Calculated properties

| Formula | Symmetry | Case | Functional | Remark | Result | experiment |
|---|---|---|---|---|---|---|
| LiSi2P3 | Cmc21 | (100) surface | DFT (r2SCAN) | - | surface formation energy 0.70 J/m^2 | - |
| AsGa$_{3}$S$_{3}$ | P222$_{1}$, no. 17 | - | hybrid DFT (HSE06) | - | computed energy band gap 2.05 eV | - |
| AlLiMg$_{2}$O$_{8}$V$_{4}$ | C222, no. 21 | - | r²SCAN+U | - | incompressibility 174 GPa | - |
| AsSSi$_{2}$Zr$_{2}$ | P4/nmm, no. 129 | - | DFT (r2SCAN) | - | cell volume per atom 17.6 Å3/atom | - |
| AlCu$_{2}$Hf$_{2}$InPt$_{2}$ | P-4m2, no. 115 | - | DFT (r2SCAN) | - | cell volume per atom 16.3 Å3/atom | - |
| Ge$_{2}$PSi$_{9}$Zr$_{6}$ | P-1, no. 2 | (001) slab, slab: large | RPBE | - | ΔE_H (RPBE) -0.44 eV; ΔE_S (RPBE) -0.97 eV; RPBE adsorption energy of H relative to that of S 0.53 eV | - |
| La3V2N6 | I4/mmm | interstitial He | DFT (r2SCAN) | - | E$_{b}$ of one added He atom -1.19 eV; excess volume of the cell with one added He atom over the pristine cell 4.0 Å^3; He-induced change in net cell magnetic moment (one atom added) 0.00 Bohr magnetons | - |
| AsIn$_{4}$P$_{2}$Sb | I-42m, no. 121 | - | r²SCAN+rVV10 | - | formation energy from the elements -0.29 eV per atom | - |
| AlIr$_{2}$OTi$_{3}$ | Fd-3m, no. 227 | (210) slab | DFT-PBEsol | - | surface formation energy 2.51 J/m^2 | - |
| C$_{32}$Co$_{8}$Li$_{7}$O$_{32}$Tl | R3m, no. 160 | - | hybrid DFT (HSE06) | - | computed energy band gap 4.43 eV | - |
| AsCaF$_{5}$O | P1, no. 1 | - | DFT (r2SCAN) | - | calculated density 3.46 g cm⁻³; energy relative to the most stable decomposition products 78 meV per atom; cohesive energy E$_{c}$ 4.30 eV per atom | - |
| HgMg$_{3}$Te$_{4}$ | P-43m, no. 215 | - | HSEsol | - | formation energy from the elements -0.82 eV per atom | - |
| AlAs$_{2}$Cu$_{5}$PtRb | P3m1, no. 156 | - | DFT (r2SCAN) | - | incompressibility 72 GPa | - |
| Cs$_{2}$F$_{5}$GdHNa | Amm2, no. 38 | - | DFT (r2SCAN) | - | formation energy from the elements -3.02 eV per atom | - |
| GdK$_{3}$O$_{6}$Sc$_{2}$ | C2/m, no. 12 | - | DFT (r2SCAN) | - | incompressibility 99 GPa | - |
| C40 niobium disilicide | - | - | DFT (r2SCAN) | - | calculated density 5.67 g cm⁻³; energy relative to the most stable decomposition products -125 meV per atom; cohesive energy E$_{c}$ 5.78 eV per atom; total DOS at the Fermi energy 0.34 per eV per atom | density = 5.45 g/cm³ (pycnometric, pycnometry) |
| CuNdO$_{3}$ | Pbcm, no. 57 | (010) slab | DFT (r2SCAN) | - | surface formation energy 1.19 J/m^2 | - |
| B$_{2}$O$_{5}$Tl$_{2}$Zn | C2, no. 5 | - | hybrid DFT (HSE06) | - | computed lowest direct bandgap 3.80 eV | - |
| Ga$_{2}$GeO$_{5}$ | P2/m, no. 10 | - | r²SCAN, with faces that a learned potential relaxed and DFT didn't | - | nanoparticle formation energy ΔE$_{f}$ at a size of 5 nm, using slab models relaxed only with a machine-learned interatomic potential -1.849 eV per atom | - |
| Hf$_{2}$O$_{2}$SSe | P2$_{1}$, no. 4 | - | DFT (r2SCAN) | - | cell volume per atom 15.8 Å3/atom | - |
| Ac3Th5O14 | R-3m | - | DFT (r2SCAN) | the magnetic order is undecided | net magnetic moment μ 0.04 μB per atom | - |
| Bi$_{2}$HK$_{4}$ | P4$_{2}$/mbc, no. 135 | - | DFT (r2SCAN) | - | cell volume per atom 36.7 Å3/atom | - |
| Ba3Mo2O9 | R-3c | - | r²SCAN+U | - | cell volume per atom 14.8 Å3/atom | - |
| AlAs$_{7}$In$_{6}$ | Cm, no. 8 | - | r²SCAN+rVV10 | - | net magnetic moment μ 0.00 μB per atom | - |
| H$_{4}$MgO$_{8}$V$_{2}$ | C2, no. 5 | (310) slab | r²SCAN+rVV10 | - | surface formation energy 0.54 J/m^2 | - |
| B$_{12}$CsSb$_{6}$Ti$_{9}$ | P-31m, no. 162 | - | r²SCAN+rVV10 | - | calculated density 5.40 g cm⁻³; energy relative to the most stable decomposition products 85 meV per atom; cohesive energy E$_{c}$ 5.73 eV per atom; total DOS at the Fermi energy 0.40 per eV per atom | - |
| Ag$_{5}$Cs$_{12}$CuGeS$_{19}$Ta$_{5}$Te$_{5}$ | P1, no. 1 | - | r²SCAN+rVV10 | - | incompressibility 17 GPa | - |
| GaO$_{4}$ScZn | P2/m, no. 10 | - | DFT (r2SCAN) | - | net magnetic moment μ 0.00 μB per atom | - |
| AlBiO$_{3}$ | R-3, no. 148 | - | hybrid DFT (HSE06) | - | computed energy band gap 4.13 eV | - |
| Al$_{14}$Ba$_{4}$TeZr$_{4}$ | P2/m, no. 10 | - | DFT (r2SCAN) | - | net magnetic moment μ 0.00 μB per atom | - |
| spinel ZnFe2O4 | Fd-3m | - | r²SCAN+U | - | incompressibility 184 GPa | bulk modulus = 180 GPa (franklinite, spinel, 298 K, isothermal, K' fixed at 4, high-pressure X-ray diffraction) |
| Ti3Os2Bi2 | I4/mmm | - | DFT (r2SCAN) | - | calculated density 11.15 g cm⁻³; energy relative to the most stable decomposition products 89 meV per atom; cohesive energy E$_{c}$ 5.42 eV per atom; total DOS at the Fermi energy 0.18 per eV per atom | - |